DFT results

A (110) slab of CoPt5 (film thickness ~8 Å, {100}-oriented with respect to the parent cubic axes) was studied in r2SCAN, where its magnetization M equals 0.6 Bohr magnetons per atom.